First-principles data

compound  symmetry  case  functional  remark  result
Au3InGaSb  P21/m  -  r2SCAN+D3(BJ)  -  mean density of states in a window of roughly ±0.4 eV centred on EF 0.368 states/eV per atom
Sr2RuAlO6  Fm-3m  -  DFT-PBEsol  not the ground state; doubtful: the moment doesn't fit the electron count, so bands are partly filled on this k-mesh  mean density of states in a window of roughly ±0.4 eV centred on EF 0.305 states/eV per atom; degree of spin polarisation around EF 2.66 %; maximum local spin moment 1.568 Bohr magnetons
Pt5Cu4  P1  -  WC  -  mean density of states in a window of roughly ±0.4 eV centred on EF 0.819 states/eV per atom
yttrium disilicide (YSi2)  P6/mmm  iridium on the silicon site, 2.08% Ir  DFT-HSE06  -  mean density of states in a window of roughly ±0.4 eV centred on EF 0.408 states/eV per atom
NiCuSn2  Pmma  -  DFT-PBEsol  -  mean density of states in a window of roughly ±0.4 eV centred on EF 0.504 states/eV per atom
ScRhNiZn  F-43m  neutral antisite scandium on the zinc sublattice, 32-atom cell  WC  -  mean density of states in a window of roughly ±0.4 eV centred on EF 0.502 states/eV per atom
Sc4SnN2S  P-6m2  -  HISS  -  mean density of states in a window of roughly ±0.4 eV centred on EF 0.283 states/eV per atom
Ga2NAs  R3m  -  DFT-PBEsol  doubtful  mean density of states in a window of roughly ±0.4 eV centred on EF 0.140 states/eV per atom
4H-metallic silver  -  substitutional lutetium dopant (site 2 of 2), 1 in 36  WC  doubtful  mean density of states in a window of roughly ±0.4 eV centred on EF 0.281 states/eV per atom
Ti6Ir7Al16  Fm-3m  gold on the iridium site (site 1 of 2), 1 in 7  LAK  -  mean density of states in a window of roughly ±0.4 eV centred on EF 0.378 states/eV per atom
Mo6PtGa  Pm-3  neutral Pt vacancy, 32-atom cell  DFT-PBEsol  -  mean density of states in a window of roughly ±0.4 eV centred on EF 0.760 states/eV per atom
Ag5Cu  P4/mmm  neutral Ag interstitial, 24-atom cell  DFT-r2SCAN  -  mean density of states in a window of roughly ±0.4 eV centred on EF 0.248 states/eV per atom
Ti3Ni2Au3  P-62m  platinum on the gold site, 1 in 9  r2SCAN+rVV10  -  mean density of states in a window of roughly ±0.4 eV centred on EF 0.760 states/eV per atom
AuAg14Bi  Amm2  neutral silver-site vacancy (site 5 of 7), 32-atom cell  BLYP  -  mean density of states in a window of roughly ±0.4 eV centred on EF 0.295 states/eV per atom
Mn5Si3-type Zr5Si3  -  -  r2SCAN+SOC  -  mean density of states in a window of roughly ±0.4 eV centred on EF 0.468 states/eV per atom
Fe2Co3  I4/mmm  neutral Co-on-Fe antisite, 25-atom cell  HISS  -  mean density of states in a window of roughly ±0.4 eV centred on EF 0.206 states/eV per atom; degree of spin polarisation around EF -14.21 %; total spin magnetic moment of the cell 58.35 Bohr magnetons; maximum local spin moment 3.323 Bohr magnetons
TaNb4Se2S2  C2/m  -  DFT-r2SCAN  -  mean density of states in a window of roughly ±0.4 eV centred on EF 0.492 states/eV per atom
fluorite-type PtSn2  -  tantalum on the platinum site, 1 in 8  DFT-HSE06  -  mean density of states in a window of roughly ±0.4 eV centred on EF 0.356 states/eV per atom
Y3MnAl3SiGe  P-6  -  DFT-HSE06  -  mean density of states in a window of roughly ±0.4 eV centred on EF 0.335 states/eV per atom; degree of spin polarisation around EF 5.64 %; maximum local spin moment 3.609 Bohr magnetons
Ca3Zn3Cd  Imm2  -  DFT-r2SCAN  -  mean density of states in a window of roughly ±0.4 eV centred on EF 0.641 states/eV per atom; Voigt–Reuss–Hill shear modulus 17.37 GPa; Young's modulus E in the Hill approximation 44.95 GPa; mixing energy relative to Ca3Zn4 and Ca3Cd4 in the Immm structure 20.01 meV per atom; polycrystalline Poisson's ratio ν (Hill average) 0.294; polycrystalline P-wave velocity 3.849 km/s
W2Sn2S7Se  Cm  neutral Se-on-Sn antisite (next to 5 S and 1 Se), 36-atom cell  r2SCAN+SOC  -  mean density of states in a window of roughly ±0.4 eV centred on EF 0.271 states/eV per atom
Rh2ZnIn5  P42/m  neutral indium-site vacancy (2-fold site), 32-atom cell  r2SCAN+SOC  -  mean density of states in a window of roughly ±0.4 eV centred on EF 0.340 states/eV per atom
Ti6Ga2N  P4/mmm  neutral N vacancy, 36-atom cell  DFT-PBEsol  -  mean density of states in a window of roughly ±0.4 eV centred on EF 1.089 states/eV per atom
Tl2VF6  Fm-3m  neutral vanadium-site vacancy, 36-atom cell  r2SCAN+rVV10  -  mean density of states in a window of roughly ±0.4 eV centred on EF 0.362 states/eV per atom; degree of spin polarisation around EF -11.85 %; total spin magnetic moment of the cell 0.768 Bohr magnetons; maximum local spin moment 0.042 Bohr magnetons
SrIrCoO6  P312  neutral O vacancy, 27-atom cell  DFT-r2SCAN  -  mean density of states in a window of roughly ±0.4 eV centred on EF 0.556 states/eV per atom
rock-salt ZrN  Fm-3m  -  DFT (LDA)  -  mean density of states in a window of roughly ±0.4 eV centred on EF 0.327 states/eV per atom
Ag2GaSnSe4  I-4  neutral Ag vacancy (site 2 of 2), 40-atom cell  r2SCAN+D3(BJ)  -  mean density of states in a window of roughly ±0.4 eV centred on EF 0.147 states/eV per atom
Nb8AgAu23  I4mm  -  r2SCAN+SOC  -  mean density of states in a window of roughly ±0.4 eV centred on EF 0.530 states/eV per atom
RuNiGaAl  Pmmm  neutral antisite ruthenium on the nickel sublattice, 32-atom cell  r2SCAN+rVV10  -  mean density of states in a window of roughly ±0.4 eV centred on EF 0.239 states/eV per atom
CoSi4  I4/mmm  zinc on the cobalt site, 1 in 5  AM05  -  mean density of states in a window of roughly ±0.4 eV centred on EF 0.356 states/eV per atom
Ca3N  P63/mcm  neutral hydrogen interstitial, 24-atom cell  SOGGA  -  mean density of states in a window of roughly ±0.4 eV centred on EF 0.515 states/eV per atom
BaYB12  P4/mmm  neutral boron-site vacancy (site 1 of 3), 28-atom cell  DFT (LDA)  -  mean density of states in a window of roughly ±0.4 eV centred on EF 0.182 states/eV per atom